Computed values

Nb$_3$WSe$_8$, neutral Se monovacancy (VSe) (site 3 of 4) in a sheet, 36-atom supercell, elemental reference states | HSE (remark: doubtful: it includes the strain energy of another functional's geometry) | energy of formation 1.93 eV
Heusler ErPd2In, neutral indium-on-palladium antisite, relative to the pure elements, supercell of 32 atoms | r²SCAN (remark: doubtful: it includes the strain energy of another functional's geometry) | energy of formation 1.47 eV
ScAg$_3$Al$_2$ in P6$_3$/mmc, neutral C interstitial (C$_{\mathrm{i}}$), 36-atom supercell, elemental reference states | PET-OMAD-S (machine-learned potential) | energy of formation 0.97 eV
BaCaRh$_2$Ge$_2$ in P4mm, neutral Rh monovacancy (VRh), 24-atom supercell, elemental reference states | GGA-PBEsol | energy of formation 2.06 eV
La2Pd3AuP4 in P-4m2, neutral P-on-Au antisite, 40-atom cell, from the pure elements | vdW-DF2 (remark: doubtful: it includes the strain energy of another functional's geometry) | energy of formation 1.13 eV
Zr$_5$Ni$_2$ in P-1, neutral antisite Ni on the Zr sublattice (NiZr) (site 3 of 3), 28-atom host supercell, Zr-rich regime | SevenNet-l3i5 (machine-learned potential) | energy of formation 1.41 eV
Sc$_4$PdCu$_2$Ga in R-3m, neutral antisite Cu on the Pd sublattice (CuPd), 32-atom supercell, elemental reference states | r²SCAN | energy of formation 1.34 eV
In$_2$GaAlTe$_4$ in I-42m, neutral antisite Te on the Ga sublattice (TeGa), 32-atom supercell, elemental reference states | N12 (remark: doubtful: it includes the strain energy of another functional's geometry) | energy of formation 2.21 eV
MnIn2SnO6 in R3, neutral Mn vacancy, 40-atom cell, from the pure elements | HSE (remark: doubtful: it includes the strain energy of another functional's geometry) | energy of formation 5.58 eV
In$_4$GaTe$_3$Se$_2$ in Cm, neutral Te monovacancy (VTe) (site 2 of 3), 30-atom supercell, elemental reference states | HSE (remark: doubtful: it includes the strain energy of another functional's geometry) | energy of formation 0.81 eV
Ti3Ta2Ge3 in P63/mcm, neutral Ge vacancy, 32-atom cell, from the pure elements | r²SCAN | energy of formation 3.69 eV
YNi$_2$B$_2$C in I4/mmm, neutral C monovacancy (VC), 30-atom supercell, elemental reference states | r²SCAN | energy of formation 0.85 eV
Sc2GaAl3N6 in P3m1, neutral N vacancy (site 3 of 6), 48-atom cell, from the pure elements | r²SCAN | energy of formation 3.52 eV
Cr$_5$S$_8$ in C2/m, neutral Cr monovacancy (VCr) (site 3 of 3), 26-atom host supercell, Cr-rich regime | HSE (remark: not the ground state; doubtful: it includes the strain energy of another functional's geometry) | energy of formation 3.95 eV
Sc3ZrO in Cm, neutral O vacancy (next to 5 Sc and 1 Zr), 30-atom cell, from the pure elements | HSE (remark: doubtful: it includes the strain energy of another functional's geometry) | energy of formation 5.94 eV
Fe$_2$ZrO$_5$ in Cmcm, neutral O monovacancy (VO) (next to 3 Fe and 1 Zr), 48-atom supercell, elemental reference states | r²SCAN | energy of formation 4.03 eV